DFT results

Hf2Sb (space group I4/mmm) by r²SCAN => absolute value of the nuclear quadrupole coupling constant of antimony 145 MHz, highest-frequency Sb NQR line 43.5 MHz